DFT results

a model fitted to full electron-phonon transport (PBEsol, on bands fitted to HSE06's, with spin-orbit coupling) gives HgCd2S3 [Cc] a highest direction-averaged hole power factor (PF), modeled by a fit to full matrix elements of 15 μW/(cm K²).

a model fitted to full electron-phonon transport (PBEsol, on bands fitted to HSE06's, with spin-orbit coupling) predicts that chalcopyrite cadmium germanium phosphide [I-42d] has a highest direction-averaged hole power factor (PF), modeled by a fit to full matrix elements of 15 μW/(cm K²).